- YAM (YAM), Y self-interstitial: DD-RSH-CAM (−/0) charge transition level above the VBM 6.61 eV, (−/0) charge transition level below the CBM 1.09 eV, (2−/−) charge transition level above the VBM 6.91 eV, (2−/−) charge transition level below the CBM 0.79 eV, (3−/2−) charge transition level above the VBM 6.93 eV, (3−/2−) charge transition level below the CBM 0.77 eV